First-principles data

vdW-DF3-opt2 predicts that Sn7Se2Te5 (No. 12) (remark: doubtful: so small a gap may close between the k-points) has a calculated electronic band gap of 0.02 eV. HISS gives gold difluoride (AuF2) (No. 64) (+2% strain along [001], no Poisson relaxation) a calculated electronic band gap of 0.00 eV. GGA-PBEsol predicts that In2ZrF6 (C2/m) (+2% uniaxial strain along [100]) has a calculated electronic band gap of 2.69 eV. When unstrained HfO2 (amorphous) is measured, the band gap is 5.7 eV (electron energy loss spectroscopy). WC predicts that HfO2 (P42/nmc) (-2.4% biaxial strain in the (100) plane) has a calculated electronic band gap of 4.46 eV. HSE predicts that KZn2BS3Cl2 (R32) has a calculated electronic band gap of 4.28 eV. HSE predicts that MoTiSi (No. 69) has a calculated electronic band gap of 0.00 eV. sX-LDA gives Pb2Sb2O4BrCl (Amm2) (+1.6% uniaxial strain along [001]) a calculated electronic band gap of 2.59 eV. RS-DDH gives Cu4TaNb3O12 (C2) a calculated electronic band gap of 2.79 eV. r²SCAN gives Al2Fe5 (No. 166) a calculated electronic band gap of 0.00 eV. BEEF-vdW gives InLuLiCa (No. 216) a calculated electronic band gap of 0.00 eV. optPBE-vdW predicts that InRhV (No. 129) has a calculated electronic band gap of 0.00 eV. HSE predicts that CrWZr4 (No. 123) (at the lattice parameters of Ta4WCr) has a calculated electronic band gap of 0.00 eV.